N substituting for O (N_O) in monoclinic ZrO2 [P2_1/c] (on the O site with 3 Zr neighbours at a mean 2.09 Å, net spin 1 μB at charge +4 and 0 μB at charge +3, in a metastable form at charge +4) was studied in HISS (remark: it has rearranged away from the named sites; one charge is never the lowest (negative U); the spin is unsure), where its mass-weighted displacement ΔQ between the charge states (+4/+3) equals 2.22 amu^½ Å and its largest displacement of an atom between the charge states (+4/+3) equals 0.16 Å. Within PBEsol (partly with r²SCAN force constants) + T-matrix and Boltzmann transport, interstitial Cl in zinc-blende GaAs [F-43m] (charge +1, no free-carrier scattering, 1e20 defects/cm³) (remark: the same calculation in r2SCAN missed its lab check on dopants that give free carriers; the defect's scattering is probably a little low; from a small supercell, whose images affect the defect strongly; rough, as an atom is too loosely held to be harmonic) is found to have a lattice thermal conductivity at 300 K (free paths limited by boundaries to 20 nm) of 4.69 W/(m K), a lattice thermal conductivity at 300 K (free paths limited by boundaries to 100 nm) of 8.48 W/(m K) and a lattice thermal conductivity at 300 K (free paths limited by boundaries to 1000 nm) of 13.4 W/(m K). Within r2SCAN meta-GGA, an added Sn atom in cubic TiC [Fm-3m] (having taken the site of one C, which it pushed off) is found to have a Bader charge of Sn of -0.01 e, a magnetic moment of Sn of 0 μB, a relaxation volume of 26.2 Å³, a shortest Sn-C distance of 2.15 Å and a shortest Sn-Ti distance of 2.42 Å. An S atom (in F4S; bonded to 4 F) of reacted SF6 (split into F4S (on La) and 2 × F (on La)) on clean hexagonal La2O3(0001) (coverage 0.83 per nm²) was studied in HSE06 ΔSCF on r²SCAN+rVV10 geometries (remark: not checked against measurements; other products may be lower; a little less sure, as it converged slowly), where its core-level S 2p3/2 binding-energy shift (relative to S bonded to 6 F in gaseous SF6) equals -5.10 eV. Within LC-ωPBE-D3(BJ)/SMD//B3LYP-D4, HCl-driven scission of the Ge–O bond of Ge(GeH3)3–OGeH3, a cluster model of native germanium oxide, in aqueous solution (3 further explicit waters, etchant at 1 mol/L, its parts already together, associative path) (remark: this method missed its lab check; rough, as its top isn't a saddle) is found to have a Gibbs energy barrier at 25 °C (largest rise from the reactants or any minimum reached first) of 26.2 kJ/mol and a log10 of the Eyring rate per bond in s⁻¹ (25 °C, 1 mol/L of preassociated etchant) of 8.2. Within r²SCAN on r²SCAN+rVV10 geometries, a surface Hf atom (bonded to 6 O, and to F of the adsorbate; 4.0 Å below the adsorbate-free surface's top heavy atom) beside reacted ClF3 (split into ClF2 (on Hf) and F (on Hf)) on amorphous HfO2 with 6.7 F per nm² (coverage 0.84 per nm²) (remark: one small patch, and a learned potential made the glass; the surface is metastable, as it has a lower form; other products may be lower) is found to have a Bader charge of Hf (ground state) of 2.62 e and a Bader charge of Hf (with the core hole, counting its charge) of 2.77 e. The etch step (*Si)(*SiH)2SiH + H2O2(g) → (*SiH)2SiH(OH) + *Si(OH) (H2O2 breaking the Si-Si back bond) on Si(110) with a single hydrogen atom chemisorbed on each first-layer silicon atom (1.25 nm² cell) was studied in HSE06-D3(BJ)//r²SCAN+rVV10 (remark: its k-points omit Γ, so the gap may be too wide), where its theoretical gap of the thin slab with its surface states (before the step) equals 2.51 eV, its highest occupied level of the slab (before the step, relative to vacuum) equals -5.54 eV, its lowest unoccupied level of the slab (before the step, relative to vacuum) equals -3.03 eV, its theoretical gap of the thin slab with its surface states (after the step, with any gaseous product gone) equals 2.53 eV, its highest occupied level of the slab (after the step, with any gaseous product gone, relative to vacuum) equals -5.30 eV and its lowest unoccupied level of the slab (after the step, with any gaseous product gone, relative to vacuum) equals -2.77 eV. Within r2SCAN meta-GGA, an Re atom dissolved interstitially in amorphous W39Si23N38 (relaxed from the largest voids, mean over sites) (remark: not checked against measurements; a learned potential made the glass; the glass settled further at some sites) is found to have a solution energy (against bulk Re) of 0.86 eV. Within r²SCAN+rVV10, the reaction Fe* + 3 F* + SiCl4(g) → Fe vacancy + FeF2Cl(g) + SiFCl3(g) at a top Fe atom (originally bonded to 5 F) on FeF3(01-12) at its fivefold site (1.33 nm² cell) (remark: this method missed its lab check on which materials etch) is found to have an overall reaction energy per atom removed of 4.05 eV. a non-defective Ga–O bond near the interface of amorphous SiO2 on the β-Ga2O3(-201) surface (0.0 Å into the β-Ga2O3 from interface 1, total charge 0, reaction: Ga-O + NH3 → Ga-NH2 + H-O) was studied in HSE06 hybrid DFT (remark: one path at one site in one model; an end point may not be fully relaxed; more than one step, with one saddle converged; the path dips below its start; not checked against measurements), where its forward barrier equals 0.69 eV. An O atom (bonded to 3 In and 1 Zn; 3.58 Å from the defect) at interstitial H (charge -1; as H on metal; nearest metals Zn at 1.9 Å, In at 1.9 Å, Zn at 1.9 Å, Zn at 3.2 Å and Zn at 3.2 Å) in amorphous In-Zn oxide (In:Zn = 1:2) was studied in r2SCAN meta-GGA (remark: such values missed their lab check; a learned potential made the glass; usually not the lowest form at this charge; includes a lasting rearrangement of the glass), where its quadrupole coupling C_Q of ¹⁷O equals -2.43 MHz and its field-gradient asymmetry η equals 0.21. Within RPBE//rev-vdW-DF2, BH3 adsorbed on Mo(321) already carrying 3.0 (CH3)3CN adsorbates per square nanometre (1.67 nm² cell) (remark: the same calculation in rev-vdW-DF2 missed its lab check on clean surfaces; the layer rearranges into a lower form than its reference; the search may have missed a lower arrangement of the layer; the clean surface's cell may differ in width) is found to have a change in adsorption energy from the clean surface (positive if weaker) of -0.06 eV. N2H4* → 2 NH2* on NH-precovered Ir(211) (9.1 NH/nm²) (1.09 nm² cell) was studied in harmonic transition-state theory on RPBE//rev-vdW-DF2 (remark: the barrier may be too high, as the path starts above the reactants' lowest state; the saddle has no imaginary mode on a rigid slab; the layer rearranges into a higher form than its reference, and a lower one may exist; the barrier may be too low, as DFT didn't follow the whole path; any barrier to entering the layer is left out), where its log10 of the reaction probability per collision from the gas (300 °C, if the layer doesn't block it) equals -12.5. Within r²SCAN+rVV10, the band of the bend of OH bonded to Hf (mixed with the torsion of OH bonded to Si; one mode per cell) at the reacting site before the step O-H* + O-Hf(OH)3* → (O)2Hf(OH)2* + H2O (earlier: HfCl4 binds at O-H and loses Cl as HCl, then H2O replaces the grafted group's Cl with OH, releasing HCl (three times)) on amorphous SiO2 surface model (OH coverage = 4.1 nm⁻²) (1.5 nm² cell) (remark: one small patch, and a learned potential made the glass; less sure, as it couples to atoms that were held) is found to have a share of the named motion in the band of 59 %. Within RPBE on r²SCAN geometries, Pd diffusing by the vacancy mechanism in cubic CoSi2 [Fm-3m] (starting from Pd on Si's site and a vacancy of Si, whose lowest pair has Pd moved to Co's site, rich limits set by the pure elements or spontaneous vacancies, ignoring other compounds) (remark: the same calculation in r2SCAN missed its lab check; a structure wasn't relaxed in its final electronic state; an upper bound; diffusion in real samples may be far faster) is found to have an activation energy of diffusion with equilibrium vacancies (Co-rich) of 2.20 eV and an activation energy of diffusion with equilibrium vacancies (Si-rich) of 2.82 eV. Within harmonic transition-state theory on r²SCAN+rVV10//rev-vdW-DF2, the reaction Ni(iPr-dad)2* → Ni(CH3CH(CH3)NCHCHNC(CH3)CH3)(iPr-dad)* + H* on Al/Ni-terminated NiAl(110) precovered with 0.6 iPr-dad per nm² (1.64 nm² cell, iPr-dad: 1,4-diisopropyl-1,4-diazabutadiene) (remark: the same calculation in rev-vdW-DF2 missed its lab check on clean surfaces' barriers; may be too fast, as any rise to the separated fragments isn't counted) is found to have a log10 of the forward rate constant in s⁻¹ (200 °C) of 8.1, a log10 of the forward rate constant in s⁻¹ (300 °C) of 8.8 and a log10 of the forward rate constant in s⁻¹ (400 °C) of 9.2. Mo solute at the fcc Rh Σ5 (001) twist boundary (substituting for Rh, 2.77 solute atoms per nm²) was studied in LAK + Landauer transport (remark: the same calculation in r2SCAN missed its lab check on pure metals' clean boundaries; the solute changed the boundary's structure; may not be converged), where its specific resistance added to the clean boundary's equals 0.085 fΩ m², its specific resistance equals 0.460 fΩ m², its mean electron reflection probability equals 52.4 % and its Landauer conductance per area equals 1.140 ×10¹⁵ S/m². the gas-phase reaction Ru(C2H5)Cp(CO)2 + Si(OH)(OSiH3)3 → Ru(C2H5)(OH)(CO)2 + Si(OSiH3)3(cyclo[CHCHCHCHCH]) (second reactant: a molecular model of a lone silanol; surface modeled: silica) was studied in PBE0-D3(BJ)//ωB97X-D3(BJ) (remark: not checked against measurements; another of the model's groups binds in the highest saddle, which may lie too low), where its transition-state enthalpy at 298 K (relative to the separated reactants, singlet path, step 2 of 2) equals 175.2 kJ/mol. Within r²SCAN+rVV10, SiH2Cl2 on an otherwise clean Au(111) surface (coverage 0.86 per nm², intact) (remark: the real surface's reconstruction is left out) is found to have a net Bader charge on the adsorbate of 0.02 e and a work function change on adsorption of -0.40 eV. Y substituting for Ca (Y_Ca) in fluorite CaF2 (net spin 1 μB at charge 0 and 0 μB at charge -1, in a metastable form at charge -1) was studied in HSE06 hybrid DFT (remark: one charge is never the lowest (negative U); one charge would lose its carrier to a band; such barriers missed their lab check, and real ones can be far lower), where its classical capture barrier from the configuration-coordinate curves (electron capture at charge 0) equals 0.38 eV. Within HSE06 hybrid DFT, V_O near the interfaces of a Hf0.5Zr0.5O2/SiO2 bilayer on Si(001) (2.7 Å into the amorphous Hf0.5Zr0.5O2 from interface 2, the first interface of SiO2 with Hf0.5Zr0.5O2, at a site bonded to 1 Hf + 2 Zr) (remark: one site in one model; this method missed its lab check) is found to have an isotropic Zr-91 hyperfine coupling of the atom with the most spin (charge state +1) of -117.0 MHz. The band of the torsion of CH3 bonded to N (mixed with the skeletal bend at Ga bonded to four N; motion of the slab's own bonds; one mode per cell) at the reacting site after the step SiMe3(NMe2) → SiMe3* + NMe2* on bare GaN(10-10) (1.0 nm² cell) was studied in r²SCAN+rVV10 (remark: not checked against measurements; the product may have lower forms; less sure, as it couples to atoms that were held), where its infrared intensity (per cell, field normal to the surface) equals 0.1 km/mol. Within PBEsol ΔSCF on r²SCAN+rVV10 geometries, a Mo atom (in Cl4Mo; bonded to 4 Cl, and to 5 Cu of the surface) of the adsorbed product of the step MoCl5 → MoCl4* + Cl* on adsorbate-free Cu(110) (coverage 0.93 per nm²) (remark: not checked against measurements; the product may have lower forms; about the mean of a spin-split line; less sure for a transition metal in a compound) is found to have a core-level Mo 3d5/2 binding-energy shift (relative to Mo bonded to 6 C in gaseous hexacarbonylmolybdenum, after adding the adsorbate-free surface's work function) of -2.18 eV. Within LAK on r²SCAN geometries, an O atom (bonded to 2 In, 1 Ga and 1 Zn at 1.84 to 2.22 Å) in amorphous In-Ga-Zn oxide (In:Ga:Zn = 5:1:6) (defect-free, quenched sample 6) (remark: such values missed their lab check; a learned potential made the glass) is found to have a quadrupole coupling C_Q of ¹⁷O of -3.06 MHz. N in an interstitial position (N_i) in α-Al2O3 (net spin 1 μB at charge +2 and 2 μB at charge +1) was studied in HISS (remark: the same atoms are lower as another defect; this method missed its lab check), where its transition level above valence band (+2/+1) equals 2.74 eV and its transition level below conduction band (+2/+1) equals 6.71 eV. An ordered alloy with Be on 1 of 8 Al sites in AlN [P63mc] (wurtzite structure, neutral Al7BeN8 cell of symmetry P3m1, in tension along [0001], other stresses relaxed) was studied in r2SCAN meta-GGA (remark: the cell distorts with no load, and only one orientation of that was followed), where its magnetic moment (per 16-atom cell, at 12.5% tensile strain) equals 1 μB, its magnetic moment (per 16-atom cell, at 15% tensile strain) equals 1 μB, its magnetic moment (per 16-atom cell, at 16.5% tensile strain) equals 1 μB, its magnetic moment (per 16-atom cell, at 17.5% tensile strain) equals 1 μB, its magnetic moment (per 16-atom cell, at 18.8% tensile strain) equals 1 μB and its magnetic moment (per 16-atom cell, at 20% tensile strain) equals 1 μB. One triplet O2 molecule in Nb2O5 (amorphous) was studied in PBE0-D3(BJ) on r²SCAN+rVV10 geometries (remark: not checked against measurements; a learned potential made the glass; the search can miss sites where the gas takes an electron or reacts; in some cells what the saddle joins is unconfirmed, or the top is approximate, as no saddle converged, or a lower path may be missing, or counted from a lower form of the glass), where its barrier to diffusion (highest point of the easiest path through the glass, relative to the lowest site, median over 5 cells) equals 1.82 eV. A Mg–Cu defect pair (Mg_Zn–Cu_Zn) in zincite (ZnO) (charge +1, spin 1, about C1 symmetry, nucleus: O with 1 Cu at 1.89 Å and 3 Zn at 2.03 to 2.04 Å, 1.89 Å from the atom with the most spin) was studied in PBEsol on HSE06 geometries, where its isotropic ¹⁷O hyperfine coupling a equals -18.5 MHz, its axial ¹⁷O hyperfine coupling b (A∥ = a + 2b) equals -14.2 MHz, its quadrupole coupling eQVzz/h of ¹⁷O equals -3.41 MHz and its net spin on the atom (in its Voronoi cell) equals 0.218 electrons. Within r2SCAN meta-GGA, a self-supporting film (orientation (0001), thickness 1.31 nm) of hexagonal TaSi2 [P6_222] (6 atomic layers) (remark: not checked against measurements) is found to have an excess energy over the bulk crystal (0 K) of 0.343 eV/atom and an excess energy per nominal surface area (0 K) of 2.49 J/m². the cleavage of the Ge–Si bond by aqueous F⁻ in the Ge(SiH3)(OH)F-SiH3 cluster model of SiGe (3 further explicit waters, etchant at 1 mol/L, associative path) was studied in PBE0-D3(BJ)/SMD//B3LYP-D4 (remark: this method missed its lab check; no saddle was found, so a constrained structure stands in for it), where its Gibbs energy of the first transition state relative to the separated reactants (Ge-F forms, 25 °C) equals 39.4 kJ/mol. Within r²SCAN ΔSCF, a Zn atom (with a share of the trapped electrons; neighbours O at 1.90, 2.01 and 2.46 Å; nearest metal Ga at 2.36 Å; 2.55 Å from the defect) at interstitial H (charge -1; as a hydroxyl; nearest metals Ga at 2.4 Å, Zn at 2.5 Å, Zn at 2.6 Å, Zn at 2.6 Å and Ga at 2.7 Å) in amorphous gallium-zinc oxide (2:1 Ga:Zn) (remark: not checked against measurements; a learned potential made the glass; metals trap two of the electrons; includes a lasting rearrangement of the glass; without the cell's charged background, about 0.2 eV higher per unit of positive charge) is found to have a core-level Zn 2p binding-energy shift (relative to its element's mean in the defect-free film) of -0.02 eV. cadmium-doped GaSb (F-43m) with a dopant concentration of 5.5×10²⁰ atoms/cm³ (3.12% of the gallium replaced) (periodic array of neutral dopants, at the undoped r2SCAN+rVV10 lattice, no spin-orbit coupling) was studied in r2SCAN meta-GGA (remark: not checked against measurements), where its dopant scattering potential for holes (rms matrix element times cell volume, between states 0.52 Å⁻¹ apart and 0.30 eV from the band edge) equals 78 eV Å³.